First-principles data

* SrCa2O3 [P-3m1]: WC calculated Eg 3.31 eV
* Co5Ni3Si4 [Pm]: HSE06 density of states within about 0.4 eV of the Fermi energy 0.407 states/eV per atom